HSE06 gives the B_Si-N_Si complex in Si-I (charge -1, spin 1/2, about C3v symmetry, nucleus: Si with 1 B at 2.01 Å and 3 Si at 2.36 to 2.38 Å, 2.01 Å from the atom with the most spin, mean of 3 alike) (remark: sensitive to the k-mesh) a net spin on the atom (in its Voronoi cell) of 0.016 electrons, a net s spin on the atom (in its PAW sphere) of -0.003 electrons, a net p spin on the atom (in its PAW sphere) of -0.008 electrons and a net d spin on the atom (in its PAW sphere) of 0.008 electrons.